Calculated properties

Cr5Ga [Cmmm] | r²SCAN | 3d-projected local density of states at the Fermi level per eV per chromium atom 0.039 | 4s-projected local density of states at the Fermi level per eV per gallium atom 0.007 | 4p-projected local density of states at the Fermi level per eV per gallium atom 0.007